Within MACE-MPA-0 (machine-learned potential), the (001) surface of Al2Ge2O7 [C2/c] (13.7 Å film) is found to have a surface energy γ of 1.13 J/m^2.

The (110) surface of TiMnCoGe (titanium manganese cobalt germanide) [F-43m] (8.1 Å thick) was studied in optPBE-vdW (remark: doubtful: it includes the strain energy of another functional's geometry), where its surface energy γ equals 2.09 J/m^2.

The (101) surface of W-Pt-Cu compound WPt3Cu2 [P4/mmm] (5.4 Å thick) was studied in LDA (remark: doubtful: it includes the strain energy of another functional's geometry), where its surface energy γ equals 2.70 J/m^2.

The (100) surface of MgCdSSe [Pmn2_1] (10.4 Å thick) was studied in PBEsol, where its surface energy γ equals 0.43 J/m^2.

The (111) surface of L12 CoPt3 (8.8 Å thick) was studied in r2SCAN (remark: doubtful), where its surface energy γ equals 1.77 J/m^2.

The (100) surface of HgZnSe2 (mercury zinc selenide) [Pna2_1] (10.7 Å thick) was studied in HSE06, where its surface energy γ equals 0.21 J/m^2.

Within r2SCAN, the (10-10) surface of Sr-Au-Ag-Zn compound SrAu2AgZn2 [P-3m1] (15.4 Å thick) is found to have a surface energy γ of 1.03 J/m^2.

Within r2SCAN+D3(BJ), the (100) surface of Y4Ga2O (yttrium gallium oxide) [I4/mmm] (6.7 Å thick) is found to have a surface energy γ of 1.33 J/m^2.

Within HSE06, the (100) surface of SrRu2SiP [I4mm] (6.2 Å thick) (remark: doubtful: it includes the strain energy of another functional's geometry) is found to have a surface energy γ of 1.86 J/m^2.

Within PBEsol+D3, the (10-10) surface of BaTlSb [P63mc] (12.6 Å film) (remark: doubtful: it includes the strain energy of another functional's geometry) is found to have a surface energy γ of 0.80 J/m^2.

Within r2SCAN, the (10-10) surface of Ca3AuIn3Ge2 (calcium gold indium germanide) [P-62m] (6.3 Å thick) is found to have a surface energy γ of 0.94 J/m^2.

The (10-10) surface of Ti-Ir-Ni-Ga compound Ti3Ir2NiGa3 [P-62m] (18.4 Å thick) was studied in r2SCAN+rVV10, where its surface energy γ equals 2.81 J/m^2.

The (11-20) surface of Y2Ga2Se (yttrium gallium selenide) [R-3m] (4.1 Å thick) was studied in r2SCAN, where its surface energy γ equals 1.18 J/m^2.

Within HSE06, the (100) surface of Mg5STe4 [I-4m2] (6.7 Å film) (remark: doubtful: the cells may differ in a second way, such as a distortion that only some of them made, so their differences needn't come from the stated change) is found to have a surface energy γ of 0.39 J/m^2.

Within HSE06, the (100) surface of Pd7In [I4/mmm] (5.9 Å film) (remark: doubtful: it includes the strain energy of another functional's geometry) is found to have a surface energy γ of 1.46 J/m^2.

The (101) surface of V-Ru-Ni compound V4Ru4Ni5 [I4/m] (10.4 Å thick) was studied in PBEsol, where its surface energy γ equals 2.92 J/m^2.

The (001) surface of Sb2O3 [Pccn] (5.4 Å thick) was studied in MACE-MPA-0 (machine-learned potential) (remark: doubtful), where its surface energy γ equals 0.57 J/m^2.

Within r2SCAN+D4, the (11-20) surface of SrZnBiH (strontium zinc bismuth hydride) [P3m1] (13.5 Å thick) is found to have a surface energy γ of 0.65 J/m^2.

The (100) surface of Fe-Co-Pt compound FeCoPt2 [I4/mmm] (5.7 Å thick) was studied in EAM (force field), where its surface energy γ equals 2.61 J/m^2.

The (11-20) surface of BaSrPd2P2 (barium strontium palladium phosphide) [P-3m1] (8.3 Å thick) was studied in r2SCAN, where its surface energy γ equals 0.99 J/m^2.

Within HSE06, the (110) surface of Hf-Mn-Ir compound Hf2MnIr [P4/mmm] (4.5 Å thick) (remark: doubtful: it includes the strain energy of another functional's geometry) is found to have a surface energy γ of 1.51 J/m^2.

The (010) surface of ZrCoGe (zirconium cobalt germanide) [Pnma] (3.9 Å thick) was studied in r2SCAN, where its surface energy γ equals 2.14 J/m^2.

Within r2SCAN, the (100) surface of Ir2Si [Pnma] (13.1 Å film) is found to have a surface energy γ of 2.53 J/m^2.

The (100) surface of TlSbF6 [C2/m] (3.8 Å thick) was studied in HSE06 (remark: doubtful: it includes the strain energy of another functional's geometry), where its surface energy γ equals 0.06 J/m^2.

The (11-20) surface of Zr2PbC MAX phase (8.4 Å thick) was studied in HSE06 (remark: doubtful: it includes the strain energy of another functional's geometry), where its surface energy γ equals 1.90 J/m^2.

The (100) surface of LaCu2InGe (lanthanum copper indium germanide) [P4/nmm] (6.4 Å thick) was studied in PET-OMAD-S (machine-learned potential), where its surface energy γ equals 1.10 J/m^2.

Within SevenNet-0 (machine-learned potential), the (110) surface of Sc2TiAs3 (scandium titanium arsenide) [I4/mmm] (10.6 Å thick) is found to have a surface energy γ of 0.48 J/m^2.

Within PET-OMat-S (machine-learned potential), the (110) surface of Sc-Fe-In compound Sc2FeIn [P4/mmm] (4.5 Å thick) is found to have a surface energy γ of 1.13 J/m^2.

Within r2SCAN, the (010) surface of Hg3SeTe2 [Imm2] (13.6 Å film) is found to have a surface energy γ of 0.14 J/m^2.

Within r2SCAN, the (110) surface of Ti-Mn-Fe-Pt compound TiMnFePt [F-43m] (6.4 Å thick) (remark: doubtful: it includes the strain energy of another functional's geometry) is found to have a surface energy γ of 2.05 J/m^2.

The (110) surface of MnPd2Sn [Fm-3m] (6.7 Å film) was studied in HSE06 (remark: doubtful: it includes the strain energy of another functional's geometry), where its surface energy γ equals 1.07 J/m^2.

Within MACE-MPA-0 (machine-learned potential), the (010) surface of Ca-Au-In compound CaAuIn2 [Cmcm] (10.8 Å thick) is found to have a surface energy γ of 0.58 J/m^2.